With r²SCAN, we obtain for Tl6WO12 (space group R-3) a median energy of the optical transitions of 4.625 eV.
Calculations on CoRu7 (space group Fm-3m) (in the unit cell of CoNi7) with r²SCAN yield a density of states within about 0.2 eV of the Fermi level of 0.675 states/eV per atom and a largest spin moment on one atom of 0.000 μB.
Calculations on α-NbO2 (space group I41/a) with PBEsol yield a shear modulus (Hill average) of 84.64 GPa, a Young's modulus (Hill average) of 226.2 GPa, an elastic constant C11 of 372.5 GPa, an elastic constant C12 of 112.1 GPa and an elastic constant C13 of 181.8 GPa. Measurements on it find a shear modulus of 97.19 GPa (tetragonal, 296 K, Hill average from single-crystal constants, ultrasonic pulse), a C11 of 433 GPa (low-temperature phase (distorted rutile), at low temperature), a C12 of 93 GPa (low-temperature phase (distorted rutile), single crystal, low temperature) and a C13 of 171 GPa (single crystal, 293 K).
Calculations on GeTe2 (space group P6_3mc) with r²SCAN+rVV10 yield a density of states within about 0.2 eV of the Fermi level of 0.529 states/eV per atom.
Calculations on NaBrF6 (space group R-3m) with PBEsol (remark: doubtful) yield a mean electron mass of 2.74 m_e.
With PBEsol+DMFT, we obtain for PtNi (space group Pmmn) (uniaxially strained by -1% along [001]) a theoretical band gap of 0.00 eV. As measured, unstrained Pt0.5Ni0.5 (alloy, disordered fcc, Fm-3m) has a band gap of 0 eV (a metal, no gap).
With SevenNet-l3i5 (machine-learned potential), we obtain for WCoGe (space group Pnma) (remark: doubtful: it relaxed to a cell whose proportions differ from the given one's by over 8%) a volume of 13.4 Å³/atom.
With r²SCAN+D3(BJ), we obtain for C7H8Se (space group P21) (at 1 GPa) (remark: without LO-TO splitting) a top optical phonon of 3213 cm-1.
With r²SCAN, we obtain for Sr2LuBiO6 (space group C2/m) (remark: doubtful: two programs disagree under PBEsol) a theoretical band gap of 2.35 eV.
Calculations on CuZrPO5 (space group C2/c) with TM (remark: doubtful: it includes the strain energy of another functional's geometry) yield an energy of formation of -2.33 eV/atom.
Calculations on C5FeO5 (space group C2/c) (P = 4.5 GPa) with HSE06+D3(BJ) yield a theoretical band gap of 4.67 eV.
With MACE-MPA-0 (machine-learned potential), we obtain for Hf2Pt3Ni3 (space group Pmmm) a shear modulus (Hill average) of 109.3 GPa, a Young's modulus (Hill average) of 281.2 GPa, a Poisson's ratio (Hill average) of 0.286, a longitudinal speed of sound in a polycrystal of 4.816 km/s, a transverse speed of sound in a polycrystal of 2.635 km/s and an elastic Debye temperature of 356.7 K.
Calculations on H2MnO2 (space group C2/m) ((001) in-plane biaxial strain of -3%) with rev-vdW-DF2 yield a largest spin moment on one atom of 4.448 μB, an energy relative to the unstrained cell of 8.552 meV/atom and a mean in-plane stress, positive in tension of -4.932 GPa. Experiment gives unstrained H2MnO2 (trigonal, P-3m1) an ordered moment of 4.9 μB (for Mn, 4.2 K).
With rev-vdW-DF2, we obtain for Mn2CrSe6 (space group C2/m) a density of states within about 0.2 eV of the Fermi level of 0.449 states/eV per atom, a spin polarisation near the Fermi level of 19.80 % and a largest spin moment on one atom of 2.906 μB.
Calculations on NiWSe4 (space group P2/c) with r²SCAN+rVV10 yield a theoretical band gap of 0.00 eV.
With r²SCAN, we obtain for Cu6MoO8 (space group Pm-3) (uniaxially strained by -1.2% along [110]) a density of 6.218 g/cm³, a mean distance to the nearest neighbour of 1.951 Å, a shortest distance from Mo to its first shell of neighbours of 2.135 Å, a longest distance from Mo to its first shell of neighbours of 2.152 Å and a mean transverse strain of 0.556 %.
With LC-ωPBE, we obtain for MnAl2TiO6 (space group R3) ((0001) in-plane biaxial strain of +0.5%) (remark: not the ground state) a largest spin moment on one atom of 4.322 μB.
With PBEsol, we obtain for Co2CuAl3 (space group P3m1) a net moment of 0.50 μB/atom.
With GFN1-xTB (tight binding), we obtain for ordered Ge2.5Si1.5C3 (space group Cm) ((001) in-plane biaxial strain of +1%) a density of states within about 0.4 eV of the Fermi level of 0.094 states/eV per atom.
With PBEsol, we obtain for CoPd2PtTe6 (space group R-3) (at 1 GPa) a volume of 22.1 Å³/atom.
With PBEsol, we obtain for La8Cu2Ag (space group C2/m) (-2.4% biaxial strain in the (010) plane) a volume of 28.0 Å³/atom.
Calculations on SrLaAgSe3 (space group C2/m) with PBEsol yield a volume of 27.0 Å³/atom.
With MS-PBEl, we obtain for Zr2Ti3Ge4 (space group P2_1/c) (P = 8 GPa) a density of states within about 0.4 eV of the Fermi level of 0.560 states/eV per atom.
With OFR2, we obtain for LaV2B2 (space group I4/mmm) a density of states within about 0.2 eV of the Fermi level of 0.813 states/eV per atom.